DFT results

1. AgBi2Cu3O7 in P2/m, gap: HSE06: r2SCAN, with independent particles film thickness required to reach an optical density of 3 at 193 nm 70 nm, film refractive index at 193 nm 2.08, imaginary part of the film's refractive index at 193 nm 1.50
2. Ta5Se8 in C2/m, gap: HSE06: r2SCAN+rVV10, with independent particles film thickness required to reach an optical density of 3 at 193 nm 45 nm, film refractive index at 193 nm 2.34, imaginary part of the film's refractive index at 193 nm 2.28
3. ThOsSb3 in Pbcm, gap: HSE06: r2SCAN, with independent particles film thickness required to reach an optical density of 3 at 193 nm 41 nm, film refractive index at 193 nm 1.72, imaginary part of the film's refractive index at 193 nm 2.57
4. Ga3Al7Se15 in Cm, gap: HSE06: r2SCAN with the gap of HSE06, with independent particles film thickness required to reach an optical density of 3 at 193 nm 80 nm, film refractive index at 193 nm 2.17, imaginary part of the film's refractive index at 193 nm 1.30
5. IrGe in Pnma, gap: HSE06: r2SCAN, with independent particles film thickness required to reach an optical density of 3 at 193 nm 42 nm, film refractive index at 193 nm 2.57, imaginary part of the film's refractive index at 193 nm 2.41
6. HfIr6InB in F-43m, gap: HSE06: PBEsol, with independent particles film thickness required to reach an optical density of 3 at 193 nm 50 nm, film refractive index at 193 nm 1.91, imaginary part of the film's refractive index at 193 nm 2.14
7. FePdP in P-62m, gap: HSE06: r2SCAN, with independent particles film thickness required to reach an optical density of 3 at 193 nm 55 nm, film refractive index at 193 nm 2.26, imaginary part of the film's refractive index at 193 nm 1.90
8. Pt3AgIn6 in P-3m1, gap: HSE06: PBEsol, with independent particles film thickness required to reach an optical density of 3 at 193 nm 54 nm, film refractive index at 193 nm 1.36, imaginary part of the film's refractive index at 193 nm 2.02